Simulation summary

- Hf2GaAs3 in P-4m2: r²SCAN average Bader volume per Hf atom 13.7 Å3, average Bader volume per Ga atom 16.2 Å3, average Bader volume per As atom 22.4 Å3